Computed values

* Ru2RhPt (P4mm), (110) surface, 7.6 Å film: DFT (r2SCAN) density of states within about 0.2 eV of the Fermi energy 1.226 states/eV per atom
* HfZr3Sb2P2 (P3m1), (11-20) surface, 5.7 Å film: DFT (r2SCAN) density of states within about 0.2 eV of the Fermi energy 0.230 states/eV per atom
* Hf3Cr2N5 (I4/mmm): DFT-PBEsol density of states within about 0.2 eV of the Fermi energy 0.376 states/eV per atom, spin polarisation in the vicinity of the Fermi level 5.44 %, shear modulus (VRH average) 156.3 GPa, E_VRH 388.0 GPa, elastic stiffness coefficient c11 460.9 GPa, elastic stiffness coefficient c12 159.5 GPa
* Zr2Ni2Sn(100) surface (P42/mnm), film thickness 3.5 Å: vdW-DF density of states within about 0.2 eV of the Fermi energy 1.232 states/eV per atom
* CaNiCN, (100)-oriented slab, approximately 9 Å thick, indexed in the unit cell of the ordered structure: DFT (LDA) density of states within about 0.2 eV of the Fermi energy 0.444 states/eV per atom
* LaCoIrGe2(100) surface (I-4m2), film thickness 8.2 Å: GAM density of states within about 0.2 eV of the Fermi energy 0.691 states/eV per atom
* ZrTa2C(100) surface (Cmmm), film thickness 9.6 Å: PBEsol+SOC density of states within about 0.2 eV of the Fermi energy 0.778 states/eV per atom
* Mg3Sc4Rh(110) surface (P4/mmm), film thickness 4.6 Å: DFT-PBEsol density of states within about 0.2 eV of the Fermi energy 1.093 states/eV per atom, largest atomic spin magnetic moment 0.000 μB
* MoMnGaC(11-20) surface (P-3m1), film thickness 7.4 Å: DFT (r2SCAN) density of states within about 0.2 eV of the Fermi energy 0.519 states/eV per atom, spin polarisation in the vicinity of the Fermi level -2.25 %, largest atomic spin magnetic moment 3.168 μB
* BaIrRhCu(11-20) surface (R3m), film thickness 4.3 Å: hybrid DFT (HSE06) density of states within about 0.2 eV of the Fermi energy 0.287 states/eV per atom, spin polarisation in the vicinity of the Fermi level -8.64 %, largest atomic spin magnetic moment 0.727 μB
* CaMg2Y3 (P4/mmm), (110) surface, 5.3 Å film: hybrid DFT (HSE06) density of states within about 0.2 eV of the Fermi energy 0.799 states/eV per atom
* MgTi2Pt2 (P4/mbm): HSE12s density of states within about 0.2 eV of the Fermi energy 0.407 states/eV per atom
* BaPb3(0001) surface (R-3m), film thickness 5.7 Å: DFT (LDA) density of states within about 0.2 eV of the Fermi energy 0.519 states/eV per atom
* Cu2GeTe3 (Imm2), (010) surface, 18.8 Å film: DFT (r2SCAN) density of states within about 0.2 eV of the Fermi energy 0.157 states/eV per atom
* Pd3Ag(0001) surface (P63/mmc), film thickness 4.6 Å: SOGGA density of states within about 0.2 eV of the Fermi energy 1.414 states/eV per atom
* Ta2Co6B(111) surface (Fm-3m), film thickness 16.9 Å: DFT-PBEsol density of states within about 0.2 eV of the Fermi energy 0.616 states/eV per atom, spin polarisation in the vicinity of the Fermi level -47.08 %, largest atomic spin magnetic moment 0.343 μB
* YRu2GeSi (I4mm): DFT (r2SCAN) density of states within about 0.2 eV of the Fermi energy 0.466 states/eV per atom
* V8Au(101) surface (I4/mmm), film thickness 11.6 Å: DFT-PBEsol density of states within about 0.2 eV of the Fermi energy 1.240 states/eV per atom
* CaSn4Se6, (100)-oriented slab, film thickness ~9 Å, plane indexed on the ordered lattice, Te replacing the outermost Se atoms: HSEsol density of states within about 0.2 eV of the Fermi energy 0.252 states/eV per atom
* SrPd2InSi(100) surface (P4/nmm), film thickness 8.7 Å: DFT (r2SCAN) density of states within about 0.2 eV of the Fermi energy 0.642 states/eV per atom
* Nb2RuAl3(10-10) surface (P63/mmc), film thickness 8.9 Å: DFT-PBEsol density of states within about 0.2 eV of the Fermi energy 0.620 states/eV per atom
* GeSi3C3Sn (Amm2), (010) surface, 6.9 Å film: DFT-PBEsol (remark: doubtful) density of states within about 0.2 eV of the Fermi energy 0.410 states/eV per atom
* Ta3Nb4Rh(110) surface (P4/mmm), film thickness 4.6 Å: DFT-PBEsol (remark: doubtful) density of states within about 0.2 eV of the Fermi energy 1.371 states/eV per atom
* ScFeC2(100) surface (P4/nmm), film thickness 9.9 Å: r2SCAN+rVV10 density of states within about 0.2 eV of the Fermi energy 0.297 states/eV per atom, spin polarisation in the vicinity of the Fermi level 2.25 %, largest atomic spin magnetic moment 2.832 μB